Computed values

crystal & symmetry & system & functional & remark & result & lab value \\
\hline
layered hexagonal (held flat) GaN with Ca on 6.25% of the cation sites and compensating vacancies on 2.08% of the N sites & - & stress-free, one quasi-random Ga45Ca3N47 cell & DFT (LDA) & not checked against measurements & lattice constant a 3.333 Å; lattice constant c 4.593 Å & - \\
rock salt AlN with Gd on 16.7% of the cation sites & - & stress-free, one quasi-random Al40Gd8N48 cell & DFT (LDA) & not checked against measurements & lattice constant a 4.226 Å & - \\
h-BN-like GaN with 16.7% B substitution on the cation sublattice, layers constrained to be planar & - & +1% biaxial strain relative to the wurtzite phase's (0001) plane, one Ga$_{40}$B$_8$N$_{48}$ SQS cell & DFT-PBEsol & not checked against measurements & lattice constant a 3.105 Å; lattice constant c 5.241 Å & - \\
ZrO$_2$:(Ca,W) in the polar Pca2₁ phase, on 6.25% and 6.25% of cation sites respectively & - & cell and ions relaxed to zero stress, single Zr$_{28}$Ca$_2$W$_2$O$_{64}$ SQS cell & DFT (LDA) & not checked against measurements & lattice constant a 5.210 Å; lattice constant b 5.021 Å; lattice constant c 5.040 Å & - \\
layered hexagonal (held flat) AlN with Gd on 16.7% of the cation sites & - & clamped to the wurtzite phase's (0001) plane at +3% biaxial strain, one quasi-random Al40Gd8N48 cell & DFT (LDA) & not checked against measurements & lattice constant a 3.304 Å; lattice constant c 4.482 Å & - \\
Ta$_2$AlC MAX phase & P6$_3$/mmc & - & DFT (r2SCAN) & - & lattice constant a 3.0756 Å; lattice constant c 13.9304 Å & a = 3.07, c = 13.8 Å (MAX phase) \\
wurtzite Al0.67Sc0.33N with Ca on 4.17% of the cation sites and Si on 4.17% of the cation sites & - & stress-free, one quasi-random Al28Sc16Si2Ca2N48 cell & DFT-PBEsol & not checked against measurements & lattice constant a 3.283 Å; lattice constant c 5.016 Å & - \\
perovskite-phase CaTiO$_3$ with Ge occupying 1 of the Ti sites in 8 formula units & - & P$\bar{1}$, cell relaxed at zero pressure, pseudocubic frame with a ≤ b ≤ c & DFT-PBEsol & not checked against measurements & lattice constant a 3.787 Å; lattice constant b 3.798 Å; lattice constant c 3.800 Å; volume per formula unit 54.64 Å³; mean bond angle at the anions that join octahedra 154.3 degrees; largest deviation of a cell angle from 90° 1.0 degrees & - \\
NaTl-type LiZn & Fd$\bar{3}$m & - & DFT-PBEsol & - & lattice constant a 6.056 Å & a = 6.209 Å (B32 (NaTl type)) \\
wurtzite AlN co-doped with Be (8.33% of cation sites) and Ti (8.33% of cation sites) & - & cell and ions relaxed to zero stress, single Al$_{40}$Be$_4$Ti$_4$N$_{48}$ SQS cell & r²SCAN+rVV10 & not checked against measurements & lattice constant a 3.107 Å; lattice constant c 4.929 Å & - \\
polar Pca2₁ ZrO$_2$ containing Ca on 3.12% of cation sites together with compensating O-site vacancies on 1.56% of O sites & - & film orientation (111), -3% biaxial strain, Zr$_{31}$CaO$_{63}$ simulation cell, one quasi-random structure & r²SCAN+rVV10 & not checked against measurements & lattice constant a 5.206 Å; lattice constant b 5.018 Å; lattice constant c 5.058 Å & - \\
rock-salt-structured MgO with Mg-site Be substitution (1 in 16 f.u.) & - & (001) film clamped to the lattice of VN, space group Cm, pseudocubic axes a ≤ b & DFT-PBEsol & not checked against measurements & lattice constant a 4.074 Å; lattice constant b 4.074 Å; lattice constant c 4.280 Å; volume per formula unit 17.76 Å³; largest deviation of a cell angle from 90° 0.2 degrees & - \\